With r2SCAN with half a core hole, we obtain for an O atom (neighbours Zn at 1.96 Å (which has 4 O), Zn at 1.97 Å (4 O), Zn at 2.02 Å (4 O), Zn at 2.07 Å (4 O)) in amorphous gallium zinc oxide with an atomic Ga:Zn ratio of 1:5 (quenched structure 4, no defects, broadening of 1 eV, energy axis shifted so the ZnO peak matches experiment) (remark: not checked against measurements; a learned potential made the glass) an absolute height of the 1st of 3 peaks in the oxygen K-edge absorption spectrum of 1.15 Mb, a X-ray absorption cross-section σ at the 2nd of 3 O K-edge peaks of 1.24 Mb and an O K-edge absorption cross section at the 3rd of 3 peaks of 0.52 Mb.

With r2SCAN ΔSCF on r2SCAN+rVV10 geometries, we obtain for a C atom (bonded to H and 2 C) of intact adsorbed acetylacetone (enol) on hydroxylated anatase TiO2(001) at a terminal OH coverage of 4.7 nm⁻² (coverage = 0.78/nm2) (remark: not checked against measurements; the real surface's full reconstruction is left out) a C 1s core-level shift with respect to the C bound to H and 2 C atoms in gaseous Hacac of 0.19 eV, an initial-state part of the C 1s shift (relative to C bonded to H and 2 C in gaseous Hacac) of 1.35 eV and a final-state (screening) part of the C 1s shift (relative to C bonded to H and 2 C in gaseous Hacac) of -1.16 eV.

With r2SCAN+rVV10, we obtain for the reaction Cl(g) + H* → HCl(g) (abstraction by a radical) at a surface Si atom on H-passivated Si(111) (1.15 nm² supercell) (remark: not checked against measurements; other bonds change too; the surface has already gained unpaired spins) an energy of adsorption of the unreacted species (exothermic taken as negative) of -1.57 eV.

With RPBE, we obtain for a Si dangling bond (backed by three Si, a centre of the Pb family) near the interface of Si(001)/SiO2 system (0.9 Å into the Si from interface 1, total charge 0, reaction: Si• + H2 → Si-H + H) (remark: one path at one site in one model; the released atom ends up bonded, not free; the products have a lower arrangement; the same calculation in HSE06 missed its lab check) an energy of the final state with respect to the neutral dangling bond plus free H2 of 0.65 eV.

With r2SCAN molecular dynamics, we obtain for one impact of a neutral 25 eV Ar atom on hydroxylated α-Al2O3(0001), with 15.3 bridging OH per nm² (incident along the normal, on a line that passes 1.44 Å from H 0.8 Å above the top and 0.95 Å from O at the top, slab at 0 K) (remark: not checked against measurements; the total energy wasn't well conserved; one trajectory, not a mean) a kinetic energy of the scattered Ar of 4.54 eV and a retained energy fraction of reflected Ar of 18.1 %.

Calculations on a Ga atom (bonded to 4 O at 1.84 to 1.94 Å) in amorphous 2:3:1 indium-gallium-zinc oxide (defect-free, melt-quenched sample 5) with r2SCAN (remark: such values missed their lab check; a learned potential made the glass) yield a ⁷¹Ga quadrupole coupling C_Q (eQV_zz/h) of 22.1 MHz and a quadrupole asymmetry parameter η of 0.79.

With HSE06 on r2SCAN geometries, we obtain for an O atom (bonded to 1 Ga and 2 Zn; 3.98 Å from the defect) at interstitial H (charge +1; as a hydroxyl; nearest metals Ga at 2.4 Å, Zn at 2.5 Å, Ga at 2.5 Å, Ga at 2.6 Å and Zn at 3.3 Å) in amorphous Ga-Zn oxide (Ga:Zn = 2:1) (remark: such values missed their lab check; a learned potential made the glass) an oxygen-17 quadrupolar coupling C_Q of 5.77 MHz.

With r2SCAN, we obtain for a Zn atom (bonded to 4 O; 3.66 Å from the defect) at interstitial H (charge -1; as H on metal; nearest metals Zn at 1.6 Å, Zn at 1.7 Å, Zn at 2.8 Å, Zn at 3.1 Å and Zn at 3.2 Å) in amorphous indium zinc oxide with an atomic In:Zn ratio of 1:3 (remark: not checked against measurements; a learned potential made the glass; usually not the lowest form at this charge; includes a lasting rearrangement of the glass; without the cell's charged background, about 0.2 eV higher per unit of positive charge; with the core hole its sign may differ) an initial-state Zn 1s core-level binding energy shift relative to the Zn average in the defect-free film of 0.02 eV and a Zn 1s binding energy shift without final-state effects, relative to the same atom in the absence of the defect of 0.00 eV.